Simulation summary

formula; system; method; remark; core-level C 1s binding-energy shift (relative to C bonded to 3 H and N in gaseous NMe3) [eV]
a-SiO₂ functionalized with OH at 4.1 groups/nm²; "C atom (in a molecule with no bond to the surface; bonded to 3 H and N; one of 3 alike) of intact adsorbed NMe3, coverage 0.69 × 10¹⁴ cm⁻²"; PBEsol ΔSCF on r²SCAN+rVV10 geometries; "not checked against measurements; one small patch, and a learned potential made the glass; the surface is metastable, as it has a lower form; at best metastable, as a reacted form is lower"; 0.53